Calculations on the neutral Ni vacancy (site 2 of 3) in YHf$_2$Ni$_9$ (C2/m) (36-atom cell) with r²SCAN+rVV10 yield a DOS near E$_F$ (about ±0.4 eV) of 0.906 states/eV per atom.
With PBEsol, we obtain for the neutral La vacancy in La$_2$YFe$_9$ (R$\bar{3}$m) (36-atom cell) a DOS near E$_F$ (about ±0.4 eV) of 1.120 states/eV per atom, a degree of spin polarisation around E$_F$ of -32.27 %, a net spin magnetisation per cell of 54.83 Bohr magnetons and a largest local magnetic moment (spin contribution) of 2.327 Bohr magnetons.
Calculations on Ag9GaSn17 (I4mm) with r2SCAN yield a DOS near E$_F$ (about ±0.4 eV) of 0.369 states/eV per atom.
Calculations on the neutral Zr vacancy in ZrTaNb$_2$ (P4/mmm) (32-atom cell) with HSE06 yield a DOS near E$_F$ (about ±0.4 eV) of 1.076 states/eV per atom.
Calculations on a neutral Ti-on-Ta antisite in Sr2TiTaO6 (Fm-3m) (40-atom cell) with optB86b-vdW yield a DOS near E$_F$ (about ±0.4 eV) of 0.196 states/eV per atom.
With HISS, we obtain for Eu substituting for Sr in SrCaN4 (C2) (1 in 4) (remark: doubtful: the cells may be in different spin or electronic states, so their differences needn't come from the stated change) a DOS near E$_F$ (about ±0.4 eV) of 0.000 states/eV per atom.
Calculations on C-site N (site 3 of 6) in Sn$_3$Si$_5$C$_6$Ge$_2$ (R3m) (5.56% N) with HISS (remark: doubtful: the cells may differ in a second way, such as a distortion that only some of them made, so their differences needn't come from the stated change) yield a DOS near E$_F$ (about ±0.4 eV) of 0.114 states/eV per atom.
Calculations on Mg2Ge2S3Te3 (Cm) with r²SCAN+rVV10 yield a DOS near E$_F$ (about ±0.4 eV) of 0.260 states/eV per atom.
With r²SCAN+SOC, we obtain for Ti-site Zr in TiIrCo$_2$ (P4/mmm) (1 in 8) a DOS near E$_F$ (about ±0.4 eV) of 0.995 states/eV per atom.
Calculations on LaZr$_7$Si$_4$ (Imma) (far pair) with PBEsol yield a DOS near E$_F$ (about ±0.4 eV) of 0.740 states/eV per atom and a pair interaction energy (negative = attractive) of -0.117 eV.
With r²SCAN+rVV10, we obtain for Co$_4$B$_3$ (C2/c) a DOS near E$_F$ (about ±0.4 eV) of 0.640 states/eV per atom, a degree of spin polarisation around E$_F$ of -43.71 % and a largest local magnetic moment (spin contribution) of 1.133 Bohr magnetons.
Calculations on the neutral Mg vacancy in MgYSn$_2$ (I$\bar{4}$2m) (32-atom cell) with mTASK yield a DOS near E$_F$ (about ±0.4 eV) of 0.283 states/eV per atom.
Calculations on Hf$_3$Si$_2$ (P4/mbm) with vdW-DF3-opt2 yield a DOS near E$_F$ (about ±0.4 eV) of 0.670 states/eV per atom.
With LDA, we obtain for GeSnC$_3$ (Imm2) a DOS near E$_F$ (about ±0.4 eV) of 0.147 states/eV per atom.
With r²SCAN+rVV10, we obtain for Al-site Co in C38-type MnAlGe (12.5% Co) a DOS near E$_F$ (about ±0.4 eV) of 0.353 states/eV per atom, a degree of spin polarisation around E$_F$ of 16.10 %, a net spin magnetisation per cell of 19.92 Bohr magnetons and a largest local magnetic moment (spin contribution) of 2.583 Bohr magnetons.
Calculations on Al4Ta2C5 (C2/m) with HSE12 yield a DOS near E$_F$ (about ±0.4 eV) of 0.088 states/eV per atom.
Calculations on ZrGe$_3$S$_2$Se$_6$ (P1) with r²SCAN+D3(BJ) yield a DOS near E$_F$ (about ±0.4 eV) of 0.283 states/eV per atom.
With rVV10, we obtain for Ti$_2$CrIr (Fm$\bar{3}$m) a DOS near E$_F$ (about ±0.4 eV) of 0.912 states/eV per atom, a degree of spin polarisation around E$_F$ of -38.09 % and a largest local magnetic moment (spin contribution) of 0.836 Bohr magnetons.
Calculations on Ag$_3$AuGeSb$_3$ (P4/mmm) with r2SCAN yield a DOS near E$_F$ (about ±0.4 eV) of 0.475 states/eV per atom.
With LDA, we obtain for neutral interstitial Ti in Ti$_5$Ge$_2$Sb (I4/mcm) (32-atom cell) a DOS near E$_F$ (about ±0.4 eV) of 0.940 states/eV per atom.
Calculations on Sc-site Zr in ScNb$_2$Al (P4/mmm) (1 in 8) with r²SCAN+D3(BJ) yield a DOS near E$_F$ (about ±0.4 eV) of 0.803 states/eV per atom.
With r²SCAN+rVV10, we obtain for SrLaNiO$_4$ (I4mm) a DOS near E$_F$ (about ±0.4 eV) of 0.119 states/eV per atom, a degree of spin polarisation around E$_F$ of 93.02 % and a largest local magnetic moment (spin contribution) of 1.012 Bohr magnetons.
Calculations on the neutral Y vacancy (20-fold site) in Y$_3$Ir$_7$Ni$_2$ (C2/m) (36-atom cell) with PBEsol yield a DOS near E$_F$ (about ±0.4 eV) of 0.902 states/eV per atom.
With SCAN+rVV10, we obtain for S-site Se in NiAs-type TiS (1 in 18) a DOS near E$_F$ (about ±0.4 eV) of 0.606 states/eV per atom.
Calculations on In$_4$BiTe$_3$ (I4/mmm) with HSE06 yield a DOS near E$_F$ (about ±0.4 eV) of 0.315 states/eV per atom.
Calculations on As-site P in In$_3$AlAsSb$_3$ (P3m1) (1 in 4) with r2SCAN yield a DOS near E$_F$ (about ±0.4 eV) of 0.049 states/eV per atom.
Calculations on BaZn$_2$ (Imma) with HSE06 yield a DOS near E$_F$ (about ±0.4 eV) of 0.581 states/eV per atom.
Calculations on Se-site Sn in 2Ha-TaSe$_2$ (1 in 16) with rVV10 yield a DOS near E$_F$ (about ±0.4 eV) of 0.658 states/eV per atom.
With r²SCAN+rVV10, we obtain for Mo3W5Cr (Imm2) a DOS near E$_F$ (about ±0.4 eV) of 0.517 states/eV per atom and a ΔE$_{mix}$ vs. I4/mmm Mo$_8$Cr and I4/mmm W$_8$Cr of -3.061 meV/atom.
Calculations on a neutral Pt antisite on the Co site in Co$_2$PtNi (I4/mmm) (36-atom cell) with r2SCAN yield a DOS near E$_F$ (about ±0.4 eV) of 0.800 states/eV per atom, a degree of spin polarisation around E$_F$ of -64.39 %, a net spin magnetisation per cell of 44.01 Bohr magnetons and a largest local magnetic moment (spin contribution) of 2.092 Bohr magnetons.
Calculations on Ba$_2$TiNbO$_6$ (P4/mmm) with LAK yield a DOS near E$_F$ (about ±0.4 eV) of 0.214 states/eV per atom.
With PBEsol, we obtain for Hf$_3$Cr$_2$C$_2$N$_3$ (R3m) a DOS near E$_F$ (about ±0.4 eV) of 0.463 states/eV per atom, a degree of spin polarisation around E$_F$ of 39.99 % and a largest local magnetic moment (spin contribution) of 1.722 Bohr magnetons.